First-principles data

| crystal | space group | system | theory | VBM depth below vacuum [eV] | lab value |
|---|---|---|---|---|---|
| fluorite cadmium fluoride | Fm-3m | (111) surface plane, film thickness 9.5 Å | HSE06@PBE | 9.97 | CdF2 (Fm-3m): ionisation energy = 11.7 eV (photoemission threshold, UPS) |